DFT results

Calculations on C₂H₂* → CHC* + H* on the Al-terminated D0₂₃ ZrAl₃(110) surface with harmonic transition-state theory on rev-vdW-DF2 (remark: this method missed its lab check on barriers) yield a log10 kf(200 °C) in s⁻¹ of -2.1, a log10 kf(300 °C) in s⁻¹ of 0.7, a log10 kf(400 °C) in s⁻¹ of 2.7, a 300 °C reverse rate constant per site at unit coverages, log10(k/s⁻¹) of 6.3 and a log10 γ at 300 °C, γ = reaction probability per gas-surface collision of 0.0.
With harmonic transition-state theory on rev-vdW-DF2, we obtain for the reaction Si2H6* → SiH3SiH2* + H* on Si-terminated TaSi2(10-12) precovered with 9.2 Cl per nm² (1.53 nm² cell) (remark: this method missed its lab check on clean surfaces' barriers; the surface itself rearranges; the layer rearranges into a lower form than its reference; it may split as it lands; the layer has a lower arrangement that the search missed; counts from the reactant's rearranged layer; the top may be too high, as its layer is in a higher form than the reactant's; may include a further rebuilding of the surface; the layer is metastable; no saddle was found on the path) a log10 kf(200 °C) in s⁻¹ of -5.9, a log10 kf(300 °C) in s⁻¹ of -3.1 and a log10 kf(400 °C) in s⁻¹ of -1.1.
With harmonic transition-state theory on RPBE//rev-vdW-DF2, we obtain for the reaction Ru(acac)2(CO)2* → Ru(acac)2(CO)* + CO* on Ru(10-15) precovered with 5.9 NH per nm² (1.69 nm² cell, acac: acetylacetonate) (remark: the layer rearranges into a higher form than its reference, and a lower one may exist; the search may have missed a lower arrangement of the layer; the barrier may be far too high, as the top wasn't joined to the reactant; no saddle, as the path falls straight to the products; may be too fast, as any rise to the separated fragments isn't counted; the reactant is unbound in this method, so this means little) a log10 kf(200 °C) in s⁻¹ of 2.1, a log10 kf(300 °C) in s⁻¹ of 3.7 and a log10 kf(400 °C) in s⁻¹ of 4.8.
With harmonic transition-state theory on rev-vdW-DF2, we obtain for the reaction Ir(MeCp)(cod)* → Ir(MeCp)* + cod* on Ir(111) precovered with 5.6 CO per nm² (1.61 nm² cell, cod: 1,5-cyclooctadiene) (remark: this method missed its lab check on clean surfaces' barriers; a lower path, on which other bonds change too, may exist; DFT didn't follow the whole path; may be too fast, as any rise to the separated fragments isn't counted) a log10 kf(200 °C) in s⁻¹ of -5.7, a log10 kf(300 °C) in s⁻¹ of -2.2, a log10 kf(400 °C) in s⁻¹ of 0.3 and a log10 of the reactive sticking coefficient at 300 °C, neglecting site blocking by the layer of -11.6.
With harmonic transition-state theory on r2SCAN+rVV10//rev-vdW-DF2, we obtain for the splitting of adsorbed SiH into hydrogen and silicon adatoms on the CoSi₂(110) face with a mixed cobalt and silicon termination (remark: the same calculation in rev-vdW-DF2 missed its lab check on barriers) a log10 kf(200 °C) in s⁻¹ of 5.5, a log10 kf(300 °C) in s⁻¹ of 6.9, a log10 kf(400 °C) in s⁻¹ of 7.9 and a 300 °C reverse rate constant per site at unit coverages, log10(k/s⁻¹) of 10.5.
With harmonic transition-state theory on RPBE//rev-vdW-DF2, we obtain for bond scission in Ni(CO)₄* to give Ni(CO)₃* and CO* on Si-terminated NiSi₂(111) with a pre-existing Cl adlayer of 7.8 atoms per nm² (1.15 nm² surface supercell) (remark: no saddle was found on the path; may be too fast, as any rise to the separated fragments isn't counted; the reactant is unbound in this method, so this means little) a log10 kf(200 °C) in s⁻¹ of 4.9, a log10 kf(300 °C) in s⁻¹ of 6.9 and a log10 kf(400 °C) in s⁻¹ of 8.4.
With harmonic transition-state theory on RPBE//rev-vdW-DF2, we obtain for the reaction TaH(NH2)Cp2* → TaHCp2* + NH2* on N-terminated ε-TaN(10-11) (remark: an adsorbate's ring lies on the surface, and has nearly left its metal) a log10 kf(200 °C) in s⁻¹ of 8.6, a log10 kf(300 °C) in s⁻¹ of 9.5, a log10 kf(400 °C) in s⁻¹ of 10.2 and a 300 °C reverse rate constant per site at unit coverages, log10(k/s⁻¹) of -3.3.
Calculations on the reaction Rh(EtCp)(cod)* → Rh(cyclo[C(CHCH3)CHCHCHCH])(cod)* + H* on Rh(100) (cod: 1,5-cyclooctadiene) with harmonic transition-state theory on r2SCAN+rVV10//rev-vdW-DF2 (remark: the same calculation in rev-vdW-DF2 missed its lab check on barriers; an adsorbed state has a lower form, perhaps behind a barrier) yield a log10 kf(200 °C) in s⁻¹ of 11.9, a log10 kf(300 °C) in s⁻¹ of 12.1 and a log10 kf(400 °C) in s⁻¹ of 12.2.
With harmonic transition-state theory on rev-vdW-DF2, we obtain for the reaction CH3CH(CH3)OH* → CH3C(CH3)OH* + H* on Mo(110) precovered with 1.7 C6H6 per nm² (1.75 nm² cell) (remark: this method missed its lab check on clean surfaces' barriers; may be too fast, as any rise to the separated fragments isn't counted) a log10 kf(200 °C) in s⁻¹ of 4.5, a log10 kf(300 °C) in s⁻¹ of 6.0 and a log10 kf(400 °C) in s⁻¹ of 7.0.
Calculations on the H-elimination step cyclo[CCCH₂CHCCHCH₂CH]* → cyclo[CCCHCH₂CHCCHCH]* + H* on an Pt(111) slab with harmonic transition-state theory on RPBE//rev-vdW-DF2 yield a log10 kf(200 °C) in s⁻¹ of 3.2, a log10 kf(300 °C) in s⁻¹ of 5.0, a log10 kf(400 °C) in s⁻¹ of 6.3 and a 300 °C reverse rate constant per site at unit coverages, log10(k/s⁻¹) of 5.3.
Calculations on the reaction Ni(EtCp)2* → Ni(cyclo[C(CHCH3)CHCHCHCH])(EtCp)* + H* on Ni/Si-terminated NiSi(111) precovered with 2.6 Si per nm² (1.54 nm² cell) with harmonic transition-state theory on RPBE//rev-vdW-DF2 (remark: may be too fast, as any rise to the separated fragments isn't counted) yield a log10 kf(200 °C) in s⁻¹ of 5.9, a log10 kf(300 °C) in s⁻¹ of 7.3, a log10 kf(400 °C) in s⁻¹ of 8.2 and a log10 γ at 300 °C, γ = reaction probability per gas-surface collision of -11.0.
Calculations on the decomposition of surface-bound CH₂NH to surface-bound CH₂ and NH on aluminum-terminated Ni₂Al₃(10-11) with harmonic transition-state theory on rev-vdW-DF2 (remark: this method missed its lab check on barriers) yield a log10 kf(200 °C) in s⁻¹ of -0.2, a log10 kf(300 °C) in s⁻¹ of 2.2, a log10 kf(400 °C) in s⁻¹ of 4.0, a 300 °C reverse rate constant per site at unit coverages, log10(k/s⁻¹) of -5.9 and a log10 γ at 300 °C, γ = reaction probability per gas-surface collision of 0.0.
Calculations on the reaction Ru(dmbd)(CO)3* → Ru(CO)3* + dmbd* on Al/Ru-terminated RuAl(110) (dmbd: 2,3-dimethylbutadiene) with harmonic transition-state theory on optB88-vdW//rev-vdW-DF2 (remark: the same calculation in rev-vdW-DF2 missed its lab check on barriers; only an estimate, as no saddle converged) yield a log10 kf(200 °C) in s⁻¹ of 1.5, a log10 kf(300 °C) in s⁻¹ of 3.7, a log10 kf(400 °C) in s⁻¹ of 5.3, a 300 °C reverse rate constant per site at unit coverages, log10(k/s⁻¹) of -6.7 and a log10 γ at 300 °C, γ = reaction probability per gas-surface collision of 0.0.
Calculations on the reaction Ti(N(CH3)2)3(Cp)* → Ti(N(CH3)2)3* + (Cp)* on Si-terminated C54-TiSi2(111) precovered with 8.8 Si per nm² (1.82 nm² surface supercell) with harmonic transition-state theory on rev-vdW-DF2 (remark: this method missed its lab check on clean surfaces' barriers; the search may have missed a lower arrangement of the layer; may be too fast, as any rise to the separated fragments isn't counted) yield a log10 kf(200 °C) in s⁻¹ of 0.7, a log10 kf(300 °C) in s⁻¹ of 3.1, a log10 kf(400 °C) in s⁻¹ of 4.8 and a log10 γ at 300 °C, γ = reaction probability per gas-surface collision of -5.4.
Calculations on the reaction IrCl(CO)3* → IrCl(CO)2* + CO* on Si-terminated IrSi(011) (axes b < a < c) precovered with 3.8 N(CH3)2 per nm² (1.57 nm² surface supercell) with harmonic transition-state theory on r2SCAN+rVV10//rev-vdW-DF2 (remark: the same calculation in rev-vdW-DF2 missed its lab check on clean surfaces' barriers; it may split as it lands; the saddle has no imaginary mode on a rigid slab; may be too fast, as any rise to the separated fragments isn't counted) yield a log10 kf(200 °C) in s⁻¹ of 12.4, a log10 kf(300 °C) in s⁻¹ of 12.3 and a log10 kf(400 °C) in s⁻¹ of 12.3.
With harmonic transition-state theory on RPBE//rev-vdW-DF2, we obtain for the dissociation of adsorbed cyclo[CH₂CH₂CHCHCH] into adsorbed cyclopentadiene and H on the Al-terminated (100) surface of NiAl (remark: the barrier may be too low, as DFT didn't follow the whole path) a log10 kf(200 °C) in s⁻¹ of 4.8, a log10 kf(300 °C) in s⁻¹ of 6.4, a log10 kf(400 °C) in s⁻¹ of 7.4 and a 300 °C reverse rate constant per site at unit coverages, log10(k/s⁻¹) of 2.5.
Calculations on TaI₅* → TaI₄* + I* over Al-terminated Al₃Ta(110) in the presence of 3.6 CH₃CH(CH₂)CH₃ per nm² (1.4 nm² surface supercell) with harmonic transition-state theory on rev-vdW-DF2 (remark: this method missed its lab check on clean surfaces' barriers; the layer rearranges into a higher form than its reference, and a lower one may exist; may be too fast, as any rise to the separated fragments isn't counted) yield a log10 kf(200 °C) in s⁻¹ of 12.2, a log10 kf(300 °C) in s⁻¹ of 12.3 and a log10 kf(400 °C) in s⁻¹ of 12.4.
With harmonic transition-state theory on optB88-vdW//rev-vdW-DF2, we obtain for the reaction Co(CH2CHCH2)(CO)3* → Co(CH2CHCH2)(CO)2* + CO* on Co/Si-terminated CoSi(100) precovered with 2.6 CH2CHCH2 per nm² (1.56 nm² cell) (remark: the same calculation in rev-vdW-DF2 missed its lab check on clean surfaces' barriers; the barrier may be too high, as the path starts above the reactants' lowest state; may be too fast, as any rise to the separated fragments isn't counted) a log10 kf(200 °C) in s⁻¹ of 4.6, a log10 kf(300 °C) in s⁻¹ of 6.2 and a log10 kf(400 °C) in s⁻¹ of 7.3.
Calculations on the reaction SiH2Br* → SiH2* + Br* on Si-terminated Mo5Si3(110) with harmonic transition-state theory on optB88-vdW//rev-vdW-DF2 (remark: the same calculation in rev-vdW-DF2 missed its lab check on barriers) yield a log10 kf(200 °C) in s⁻¹ of 4.7, a log10 kf(300 °C) in s⁻¹ of 6.1, a log10 kf(400 °C) in s⁻¹ of 7.1 and a 300 °C reverse rate constant per site at unit coverages, log10(k/s⁻¹) of 3.1.
Calculations on the reaction Al(CH3)3* → Al(CH3)2* + CH3* on Al-terminated θ-CuAl2(001) precovered with 2.2 Me-amd per nm² (1.83 nm² cell, Me-amd: N,N'-dimethylacetamidinate) with harmonic transition-state theory on optB88-vdW//rev-vdW-DF2 (remark: the same calculation in rev-vdW-DF2 missed its lab check on clean surfaces' barriers; the layer has a lower arrangement that the search missed) yield a log10 kf(200 °C) in s⁻¹ of 6.4, a log10 kf(300 °C) in s⁻¹ of 7.2, a log10 kf(400 °C) in s⁻¹ of 7.8, a 300 °C reverse rate constant per site at unit coverages, log10(k/s⁻¹) of 4.7 and a log10 of the reactive sticking coefficient at 300 °C, neglecting site blocking by the layer of -0.1.
Calculations on Ti(CH₃)Cl₃* → Ti(CH₃)Cl₂* + Cl* over Al-terminated Al₃Ti(110) in the presence of 3.6 CH₃CH(CH₂)CH₃ per nm² (1.4 nm² surface supercell) with harmonic transition-state theory on r2SCAN+rVV10//rev-vdW-DF2 (remark: the same calculation in rev-vdW-DF2 missed its lab check on clean surfaces' barriers; the barrier may be too high, as the path starts above the reactants' lowest state; DFT didn't follow the whole path; may be too fast, as any rise to the separated fragments isn't counted) yield a log10 kf(200 °C) in s⁻¹ of 0.7, a log10 kf(300 °C) in s⁻¹ of 2.6, a log10 kf(400 °C) in s⁻¹ of 3.9 and a log10 of the reactive sticking coefficient at 300 °C, neglecting site blocking by the layer of -9.2.
Calculations on dissociation of adsorbed SiClCH₃ into adsorbed CH₃ and SiCl on the (110) surface of tetragonal MoSi₂, Mo/Si-terminated with harmonic transition-state theory on rev-vdW-DF2 (remark: this method missed its lab check on barriers) yield a log10 kf(200 °C) in s⁻¹ of 2.3, a log10 kf(300 °C) in s⁻¹ of 4.1, a log10 kf(400 °C) in s⁻¹ of 5.4 and a 300 °C reverse rate constant per site at unit coverages, log10(k/s⁻¹) of 8.9.
With harmonic transition-state theory on RPBE//rev-vdW-DF2, we obtain for MoO₂Br₂* dissociation into MoOBr₂* and O* on Si-terminated Mo₃Si(110) with 7.4 preadsorbed Br atoms per nm² (1.35 nm² surface supercell) (remark: the layer rearranges into a higher form than its reference, and a lower one may exist; no saddle, and the path may rise further; may be too fast, as any rise to the separated fragments isn't counted; the reactant is unbound in this method, so this means little) a log10 kf(200 °C) in s⁻¹ of -19.7, a log10 kf(300 °C) in s⁻¹ of -14.5 and a log10 kf(400 °C) in s⁻¹ of -10.8.
Calculations on Si₃H₈* → SiH₃SiH₂SiH₂* + H* on Si-terminated tetragonal WSi₂(112) with 9.6 preadsorbed Si atoms/nm² (1.24 nm² surface supercell) with harmonic transition-state theory on r2SCAN+rVV10//rev-vdW-DF2 (remark: the same calculation in rev-vdW-DF2 missed its lab check on clean surfaces' barriers) yield a log10 kf(200 °C) in s⁻¹ of 7.8, a log10 kf(300 °C) in s⁻¹ of 8.5, a log10 kf(400 °C) in s⁻¹ of 9.0 and a log10 γ at 300 °C, γ = reaction probability per gas-surface collision of -2.0.
With harmonic transition-state theory on r2SCAN+rVV10//rev-vdW-DF2, we obtain for the fragmentation SiH₃SiHSiH₃(a) → SiH₃SiH(a) + SiH₃(a) on (210)-oriented HfSi with silicon termination (axis convention b < c < a) (remark: the same calculation in rev-vdW-DF2 missed its lab check on barriers) a log10 kf(200 °C) in s⁻¹ of 7.0, a log10 kf(300 °C) in s⁻¹ of 8.0 and a log10 kf(400 °C) in s⁻¹ of 8.7.
With harmonic transition-state theory on RPBE//rev-vdW-DF2, we obtain for the reaction Sc(MeCp)3* → Sc(MeCp)2* + (MeCp)* on Al/Sc-terminated Al3Sc(111) precovered with 2.5 CH3CH(CH2)CH3 per nm² (2.03 nm² cell) (remark: the barrier may be too high, as the path starts above the reactants' lowest state; only an estimate, as no saddle converged; may be too fast, as any rise to the separated fragments isn't counted; the reactant is unbound in this method, so this means little) a log10 kf(200 °C) in s⁻¹ of -10.8, a log10 kf(300 °C) in s⁻¹ of -6.7 and a log10 kf(400 °C) in s⁻¹ of -3.9.